## Y3CuO6 in #206
r2SCAN meta-GGA results
bulk elastic modulus: 138 GPa

## ScZr6N8 in #225
r2SCAN meta-GGA results
bulk elastic modulus: 240 GPa

## RbSbTe2 in #166
r2SCAN+rVV10 results
bulk elastic modulus: 30 GPa

## TiP4O12 in #60
r2SCAN meta-GGA results
bulk elastic modulus: 24 GPa

## YFeSi in P4/nmm
r2SCAN+rVV10 results
bulk elastic modulus: 97 GPa

## Sr4SeS3 in C2/m
r2SCAN+rVV10 results
bulk elastic modulus: 52 GPa

## ordered In0.5Al0.5N in #26
r2SCAN+rVV10 results
bulk elastic modulus: 175 GPa

## AgCuCdGeSe4 in #82
r2SCAN+rVV10 results
bulk elastic modulus: 61 GPa

## Ti2TcCo in Fm-3m
r2SCAN meta-GGA results
bulk elastic modulus: 189 GPa

## V2FeGe in #131
r2SCAN meta-GGA results
bulk elastic modulus: 170 GPa

## Ti8C3N2 in #12
r2SCAN meta-GGA results
bulk elastic modulus: 181 GPa

## Y3Ir in #62
r2SCAN meta-GGA results
bulk elastic modulus: 63 GPa